First-principles data

Calculations on SrRh2Sb2 (space group I4/mmm) with DFT-r2SCAN yield an enthalpy of formation of -0.74 eV per atom. With r²SCAN+rVV10 shifted to the HSE06 gap, we obtain for Ba2GeTe2F2 (space group P-4m2) a static refractive index n(0) of 2.67, an ε∞ of 7.14, a n(589 nm) of 3.31, an optical birefringence (λ → ∞) of 0.068, a birefringence at 589 nm of 0.381 and a direct optical absorption onset E_onset at 1 μm⁻¹ of 1.69 eV. With r²SCAN+rVV10, we obtain for C16H8BrClF3NO (space group P-1) a number of electrons in occupied 2p states per C atom of 2.6, an occupied C 2p band centre relative to the VBM of -5.58 eV, a number of electrons in occupied 1s states per H atom of 0.7, an occupied H 1s band centre relative to the VBM of -6.37 eV, a number of electrons in occupied 2p states per O atom of 4.2 and an occupied O 2p band centre relative to the VBM of -6.39 eV. Calculations on LiTlCrO4 (space group P63) with DFT-r2SCAN yield an enthalpy of formation of -1.84 eV per atom. Calculations on elpasolite GaKRb2F6 (space group Fm-3m) with DFT-r2SCAN yield a band gap pressure coefficient of 135 meV/GPa, a computed band gap volume deformation potential of -5.88 eV, a computed direct-gap volume deformation potential aV of -5.88 eV and a bulk modulus of elasticity of 43.5 GPa. With r²SCAN+rVV10, we obtain for InAgTeS (space group Cc) a hole mass 3° off the ab-plane normal of 0.32 m_0, a valence-band hole effective mass at an angle of 3° to a of 0.87 m_0 and a m*h,b of 0.88 m_0. With DFT-HSE06, we obtain for NpNd2Tl3S6 (space group C2/m) (remark: 4f levels left out) a computed direct band gap of 2.32 eV. With DFT-r2SCAN, we obtain for RuZrSb (space group F-43m) a number of electrons in occupied 5p states per Sb atom of 3.5 and a mean energy of the filled antimony 5p states measured from the Fermi level of -3.17 eV. Calculations on Cu3Nb3C (space group Fd-3m) with DFT-r2SCAN yield a CIE L* of 79, a CIE 1976 a* coordinate of 1, a CIELAB b* of 3 and a CIE 1976 a,b chroma of 3. With DFT-r2SCAN, we obtain for TcLa2O5 (space group I4/m) a V/N of 14.9 Å³ per atom. With r²SCAN+U, we obtain for double perovskite MoCrCa2O6 a maximum spin moment within an atomic sphere of 2.37 μ_B and a stabilization energy of the best altermagnetic state over the best competing magnetic state of -4.3 meV per magnetic atom. With DFT-r2SCAN, we obtain for Ga3Au4PdLa2 (space group P-4m2) a reflectance at 450 nm of 48 %, a reflectance at 550 nm of 55 %, a reflectance at 633 nm of 56 % and a reflectance at 650 nm of 58 %. With DFT-r2SCAN, we obtain for Cu4U3Ge4 (space group Immm) a density ρ of 10.5 g/cm^3. Calculations on Sn2CrSrF8 (space group Pmmm) with r²SCAN+U yield a mh* (∥ a) of 33 m_0. With DFT-r2SCAN, we obtain for Zn2V5 (space group I4/mmm) a C11 of 207 GPa, a C12 of 103 GPa, a C13 of 97.7 GPa, a C33 of 174 GPa, a C44 of 64.3 GPa and a C66 of 77.3 GPa. With r²SCAN+rVV10, we obtain for C11H10O3 (space group P21) an avg. Bader charge (C) of 0.25 e, an avg. Bader charge (H) of 0.08 e and an avg. Bader charge (O) of -1.18 e.